SevenNet-0 (machine-learned potential) predicts that In3GaH12 [R-3m] has a lowest Γ-point phonon frequency excluding acoustic modes (imaginary reported as negative) of 42.25 cm-1.
MACE-MPA-0 (machine-learned potential) predicts that Ag1 Mn1 Pt1 Sn1 [F-43m, no. 216] has a lowest Γ-point phonon frequency excluding acoustic modes (imaginary reported as negative) of 81.10 cm-1.
DFT (r2SCAN) predicts that Cu1 S1 Sc1 Te1 [Pmm2, no. 25] has a lowest Γ-point phonon frequency excluding acoustic modes (imaginary reported as negative) of 74.52 cm-1.
PET-MAD-S 1.6 (machine-learned potential) gives ordered Sn0.5Ge0.5N [I-42d, no. 122] a lowest Γ-point phonon frequency excluding acoustic modes (imaginary reported as negative) of -249.6 cm-1.
PET-OMat-S (machine-learned potential) predicts that ordered CdS0.5Se0.5 [P-4m2, no. 115] (+1% uniaxial strain parallel to [100]) has a lowest Γ-point phonon frequency excluding acoustic modes (imaginary reported as negative) of 48.84 cm-1.
DFT-PBEsol predicts that wurtzite indium antimonide ((0001)-plane biaxial strain: -1.5%, cell clamped out of plane) has a lowest Γ-point phonon frequency excluding acoustic modes (imaginary reported as negative) of 27.61 cm-1.
PET-OMat-S (machine-learned potential) gives Ag5 Ti3 [P4/mmm, no. 123] a lowest Γ-point phonon frequency excluding acoustic modes (imaginary reported as negative) of 70.04 cm-1.
MACE-MPA-0 (machine-learned potential) gives ordered In0.2Ga0.8P [I-4, no. 82] a lowest Γ-point phonon frequency excluding acoustic modes (imaginary reported as negative) of 90.78 cm-1.
PET-OMat-S (machine-learned potential) gives C1 Ge1 Sn2 [I212121, no. 24] a lowest Γ-point phonon frequency excluding acoustic modes (imaginary reported as negative) of 55.27 cm-1.
DFT-PBE gives InGa2PAs2 [P3m1] (+3% uniaxial strain along [11-20]) a lowest Γ-point phonon frequency excluding acoustic modes (imaginary reported as negative) of 45.28 cm-1.
DFT-PBE gives ZrPtGe [F-43m] a lowest Γ-point phonon frequency excluding acoustic modes (imaginary reported as negative) of 170.5 cm-1, an ε∞ (isotropic average) of 17.82, a zero-frequency electronic refractive index (directional average) of 4.221 and an optical birefringence (extraordinary minus ordinary) of 0.000.
SevenNet-l3i5 (machine-learned potential) gives O5 Rb2 Sn2 [P4/mmm, no. 123] a lowest Γ-point phonon frequency excluding acoustic modes (imaginary reported as negative) of 82.42 cm-1.
PET-OMAD-S (machine-learned potential) gives MgCd3S2Se2 [P3m1] a lowest Γ-point phonon frequency excluding acoustic modes (imaginary reported as negative) of 28.80 cm-1.
DFT (r2SCAN) gives ordered Ta0.5Nb0.5P [Imm2, no. 44] ((010)-plane biaxial strain: +2.4%, cell clamped out of plane) a lowest Γ-point phonon frequency excluding acoustic modes (imaginary reported as negative) of 149.8 cm-1.
DFT-PBEsol gives tetragonal silver indium sulfide (-3% (110) biaxial strain) a lowest Γ-point phonon frequency excluding acoustic modes (imaginary reported as negative) of 24.93 cm-1.
MACE-MPA-0+D3(BJ) (machine-learned potential) gives FeOCl-type titanium nitride bromide (-3% uniaxial strain parallel to [001]) a lowest Γ-point phonon frequency excluding acoustic modes (imaginary reported as negative) of 78.27 cm-1.